Computed values

the gas-phase dissociation InH2(NEt2) → InH(NEt2) + H; B2GP-PLYP-D3(BJ)//ωB97X-D3(BJ) (remark: not checked against measurements); 0 K bond dissociation energy 2.93 eV
gas-phase dissociation CuCp(SMe2) → Cu(SMe2) + Cp; r²SCAN-D4//ωB97X-D3(BJ) (remark: not checked against measurements); 0 K bond dissociation energy 3.39 eV
gas-phase dissociation ZnEt2(py) → ZnEt2 + pyridine, py: pyridine; B2GP-PLYP-D3(BJ)//ωB97X-D3(BJ) (remark: not checked against measurements); 0 K bond dissociation energy 0.44 eV
reaction TeOCl(g) → TeO(g) + Cl(g); B2GP-PLYP-D3(BJ)//ωB97X-D3(BJ) (remark: not checked against measurements); 0 K bond dissociation energy 2.40 eV
gas-phase dissociation Ga(tBu) → Ga + tBu; CCSD(T)//ωB97X-D3(BJ) (remark: not checked against measurements); 0 K bond dissociation energy 2.23 eV
the gas-phase dissociation Bi(OtBu) → Bi + OtBu; PBE0-D3(BJ)//ωB97X-D3(BJ) (remark: not checked against measurements); 0 K bond dissociation energy 2.24 eV
reaction AlH(OH)2(g) → Al(OH)2(g) + H(g); PBE0-D3(BJ)//ωB97X-D3(BJ) (remark: not checked against measurements); 0 K bond dissociation energy 3.44 eV
reaction YOCl(g) → YCl(g) + O(g); ωB97M-V//ωB97X-D3(BJ) (remark: not checked against measurements); 0 K bond dissociation energy 6.49 eV
reaction IO2(g) → IO(g) + O(g); r²SCAN-D4//ωB97X-D3(BJ) (remark: not checked against measurements); 0 K bond dissociation energy 2.66 eV
reaction Si(O)H(OH)(g) → SiH(OH)(g) + O(g); ωB97M-V//ωB97X-D3(BJ) (remark: not checked against measurements); 0 K bond dissociation energy 6.21 eV
the gas-phase dissociation AlHBr2 → AlHBr + Br; ωB97M-V//ωB97X-D3(BJ) (remark: not checked against measurements); 0 K bond dissociation energy 4.30 eV
reaction IrF2(g) → IrF(g) + F(g); PBE0-D3(BJ)//ωB97X-D3(BJ) (remark: not checked against measurements); 0 K bond dissociation energy 4.87 eV